DFT results

We ran r2SCAN+rVV10 with HSE06 band edges on SrS(100) [Fm-3m] on NiF2(100) [P4_2/mnm] and found that its hole barrier from SrS into NiF2 is 3.31 eV and its electron barrier from NiF2 into SrS is 0.733 eV.

When ZrS2(0001) [P-3m1] on SnO2(100) [P4_2/mnm] is calculated with r2SCAN+rVV10 with HSE06 band edges, the hole barrier from ZrS2 into SnO2 is 1.98 eV and the electron barrier from SnO2 into ZrS2 is 0.798 eV.

We ran r2SCAN+rVV10 with HSE06 band edges on GeS(100) [Pnma] on LuPO4(100) [I4_1/amd] and found that its hole barrier from GeS into LuPO4 is 3.82 eV and its electron barrier from LuPO4 into GeS is -2.78 eV.

We ran r2SCAN+rVV10 with HSE06 band edges on Fm-3m PbSe(111) on P-3m1 SnSe2(0001) and found that its hole barrier from PbSe into SnSe2 is 1.28 eV and its electron barrier from SnSe2 into PbSe is 0.317 eV.

When Sr2Nb2O7(010) [Cmc2_1] on KNbO3(010) [Amm2] is calculated with r2SCAN+rVV10 with HSE06 band edges, the hole barrier from Sr2Nb2O7 into KNbO3 is -0.0960 eV and the electron barrier from KNbO3 into Sr2Nb2O7 is 0.666 eV.

When Pnma CuSbS2(001) on P63/mmc YCuO2(11-20) is calculated with r2SCAN+rVV10 with HSE06 band edges, the hole barrier from CuSbS2 into YCuO2 is 0.957 eV and the electron barrier from YCuO2 into CuSbS2 is -1.33 eV.

When R3m ZrCl2(0001) on Fm-3m BaS(100) is calculated with r2SCAN+rVV10 with HSE06 band edges, the hole barrier from ZrCl2 into BaS is 0.505 eV and the electron barrier from BaS into ZrCl2 is -1.19 eV.

We ran r2SCAN+rVV10 with HSE06 band edges on P42/nmc ZrO2(100) on R-3m KErTe2(10-11) (remark: 4f levels left out) and found that its hole barrier from ZrO2 into KErTe2 is -2.62 eV and its electron barrier from KErTe2 into ZrO2 is 1.42 eV.